Al4P3As (space group Cm), (010) surface, 9.8 Å film by PBE -> ionization potential 5.6 eV
GeSnO4 (space group Cmmm), (010) surface, 10.0 Å film by LDA -> ionization potential 7.4 eV
ordered Hf<sub>0.5</sub>Zr<sub>0.5</sub>O<sub>2</sub> (010) (space group Pmmn, orthorhombic), film thickness 3.6 Å by HSE06@PBE -> ionization potential 7.3 eV
gallium antimonide, film with its surfaces parallel to the (110) planes, ~11 Å thick, outermost Sb replaced by Bi by PBE -> ionization potential 4.1 eV
beta-cristobalite silica (110) (space group I-42d, tetragonal), film thickness 8.9 Å by revPBE+D3(BJ) -> ionization potential 8.1 eV [experiment: SiO2 (amorphous): ionisation energy 9.4 eV]
WZ indium phosphide (10-10), film thickness 7.2 Å by PBEsol -> ionization potential 5.2 eV [experiment: InP (F-43m): ionisation energy 5.7 eV (photoemission threshold)]
rock-salt zinc oxide (001), film thickness 8.7 Å by PBE -> ionization potential 5.2 eV [experiment: ZnO (P63mc): ionisation energy 7.92 eV]
magnesium oxide, film with its surfaces parallel to the (110) planes, ≈10-Å-thick layer by HSE06@PBE -> ionization potential 6.0 eV
ordered GeS<sub>0.5</sub>Se<sub>0.5</sub>, neutral sulfur vacancy defect in a sheet, supercell of 32 atoms by PBE0@PBE -> ionization potential 5.0 eV
potassium zinc phosphide K$_{4}$ZnP$_{2}$ (space group R$\bar{3}$m), (11$\bar{2}$0) facet, d$_{slab}$ = 14.2 Å by HSE06 -> ionization potential 3.0 eV
boron thiophosphate (100) (space group I-4, tetragonal), film thickness 7.9 Å by PBE0@PBE -> ionization potential 6.5 eV
Al<sub>2</sub>GaAs<sub>3</sub> (100) (space group Imm2, orthorhombic), film thickness 8.0 Å by HSE06 -> ionization potential 5.7 eV
ZrSeTe (space group R3m, rhombohedral), ultrathin sheet, number of layers: 2 by rSCAN -> ionization potential 5.8 eV
NaAuTe (space group P63/mmc), (11-20) surface, 4.7 Å film by PBE+D4 -> ionization potential 3.5 eV
germanium phosphide (space group C2/m, monoclinic), ultrathin sheet, number of layers: 2 by r2SCAN+rVV10 -> ionization potential 5.1 eV
SnGe<sub>2</sub>SeTe<sub>2</sub> (11-20) (space group P3m1, trigonal), film thickness 6.3 Å by LAK -> ionization potential 5.0 eV
ordered Sc<sub>0.6</sub>In<sub>0.2</sub>Al<sub>0.2</sub>N (010) (space group Imm2, orthorhombic), film thickness 4.5 Å by revTPSS -> ionization potential 3.9 eV
Ga2TeSe (space group P3m1), sheet, 2 layers by PBE+D3 -> ionization potential 4.9 eV
ordered Ga<sub>0.2</sub>Al<sub>0.8</sub>As (100) (space group Imm2, orthorhombic), film thickness 8.1 Å by PBE -> ionization potential 5.3 eV
ordered Mg<sub>0.5</sub>Zn<sub>0.5</sub>O, film with its surfaces parallel to the (110) planes, roughly 8 Å in thickness, a {100} face of the cubic parent, outermost zinc substituted with beryllium by PBEsol -> ionization potential 5.6 eV
ordered Sc<sub>0.5</sub>Al<sub>0.5</sub>N (11-20) (space group P3m1, trigonal), film thickness 6.7 Å by revPBE -> ionization potential 4.2 eV
Li4BaN2 (space group I41/amd), (110) surface, 4.1 Å film by PBE+D4 -> ionization potential 2.0 eV
beta-NaS (space group P63/mmc), (11-20) surface, 9.0 Å film by PBE -> ionization potential 4.1 eV
Ga2NP (space group R3m), (11-20) surface, 7.0 Å film by r2SCAN -> ionization potential 5.5 eV